Formula	Case	Functional	Remark	Electronic energy of the singlet state with respect to the triplet state [eV]
gaseous MoOClI	name: chloroiodooxomolybdenum	ωB97M-V//ωB97X-D3(BJ)	the singlet is spin-contaminated, so the true gap is probably about twice this	0.28
gaseous Mo(NtBu)Br⁻	triplet, anion of: bromo(tert-butylimido)molybdenum	B2GP-PLYP-D3(BJ)//ωB97X-D3(BJ)	the singlet is spin-contaminated, so the true gap is probably about twice this; spin-contaminated	0.26
gaseous MoF4(NH2)⁻	triplet, anion of: amidotetrafluoromolybdenum	PBE0-D3(BJ)//ωB97X-D3(BJ)	the singlet is spin-contaminated, so the true gap is probably about twice this	0.33
gaseous WCl2(OH)⁺	triplet, cation of: dichloro(hydroxo)tungsten	B2GP-PLYP-D3(BJ)//ωB97X-D3(BJ)	the singlet is spin-contaminated, so the true gap may differ much; a ground state's spin is unsure	0.06
gaseous RuHF2⁺	triplet, cation of: difluorohydridoruthenium	r2SCAN-D4//ωB97X-D3(BJ)	the singlet is spin-contaminated, so the true gap is probably about twice this	0.35
gaseous Ru(acac)(cod)⁺	triplet, cation of: (acetylacetonato)(1,5-cyclooctadiene)ruthenium	B2GP-PLYP-D3(BJ)//ωB97X-D3(BJ)	-	0.29
gaseous MoOCl(OtBu)	name: (tert-butoxo)chlorooxomolybdenum	B2GP-PLYP-D3(BJ)//ωB97X-D3(BJ)	the singlet is spin-contaminated, so the true gap may differ much	0.19
gaseous ZrI⁻	triplet, anion of: zirconium monoiodide	B2GP-PLYP-D3(BJ)//ωB97X-D3(BJ)	the singlet is spin-contaminated, so the true gap is probably about twice this; spin-contaminated	0.34
gaseous MoO2Br⁻	triplet, anion of: bromodioxomolybdenum	r2SCAN-D4//ωB97X-D3(BJ)	the singlet is spin-contaminated, so the true gap may differ much; a ground state's spin is unsure	0.05
gaseous PdF2	name: palladium difluoride	ωB97M-V//ωB97X-D3(BJ)	the singlet is spin-contaminated, so the true gap may differ much; a ground state's spin is unsure	0.04
gaseous PtF6	name: platinum hexafluoride	ωB97M-V//ωB97X-D3(BJ)	the singlet is spin-contaminated, so the true gap is probably about twice this	0.19
gaseous VO(OH)	name: hydroxooxovanadium	B2GP-PLYP-D3(BJ)//ωB97X-D3(BJ)	the singlet is spin-contaminated, so the true gap is probably about twice this	0.34
gaseous In(NMe3)⁻	triplet, anion of: (trimethylamine)indium	B2GP-PLYP-D3(BJ)//ωB97X-D3(BJ)	the singlet is spin-contaminated, so the true gap is probably about twice this; more diffuse functions might bind the anion more; the ion is at best metastable	0.12
gaseous MoMeF2⁺	triplet, cation of: difluoro(methyl)molybdenum	ωB97M-V//ωB97X-D3(BJ)	the singlet is spin-contaminated, so the true gap is probably about twice this	0.32
gaseous CF3OO⁺	triplet, in loosely held pieces, cation of: trifluoromethylperoxyl radical	r2SCAN-D4//ωB97X-D3(BJ)	the singlet is spin-contaminated, so the true gap is probably about twice this	0.45
gaseous Ru(CO)(NH3)	name: ammine(carbonyl)ruthenium	r2SCAN-D4//ωB97X-D3(BJ)	the singlet is spin-contaminated, so the true gap is probably about twice this	0.36